[r²SCAN] wurtzite GaN with Y on 41.7% of the cation sites, stress-free, one quasi-random Ga28Y20N48 cell, lowest unconstrained path found for polarization reversal in 48 formula units (remark: not checked against measurements): ferroelectric switching barrier = 43.2 meV per formula unit
[RPBE//rev-vdW-DF2] CH2NC(CH3)NC adsorbed on Ir(111) (remark: the same calculation in rev-vdW-DF2 missed its lab check): formation energy relative to CH4(g), NH3(g) and H2(g) = 5.93 eV
[r2SCAN on r2SCAN+rVV10 geometries] bare, unpassivated (110) RuAl, O atom (in C3H9OSi; bonded to Si, and to 2 Al and Ru of the surface) of reacted SiMe3(OMe) (split into C3H9OSi (on Al and Ru) and CH3 (on Al and Ru)), 1.00 nm⁻² coverage (remark: other products may be lower): initial-state Bader charge of O (no core hole) = -1.64 e, Bader charge on O in the core-hole state, including the charge of the hole = -1.03 e, gain in QTAIM electron population of the adsorbate due to the core hole (exaggerates the charge transfer) = 0.37
[r²SCAN] amorphous InGaZnO4, O atom (bonded to 2 In, 1 Ga and 1 Zn; 3.54 Å from the defect) at an O vacancy holding one H (charge -1; as H on metal; the missing O was bonded to 1 In, 1 Ga and 1 Zn; nearest metals In at 1.8 Å, Zn at 1.9 Å, Ga at 2.1 Å, In at 2.7 Å and In at 3.5 Å) (remark: such values missed their lab check; a learned potential made the glass; it may ionize in a larger cell; metals trap two of the electrons, and in HSE06 such forms are almost never as stable as charge +1): electric quadrupole coupling constant C_Q of the O-17 nucleus = -2.21 MHz, electric-field-gradient (EFG) asymmetry η = 0.30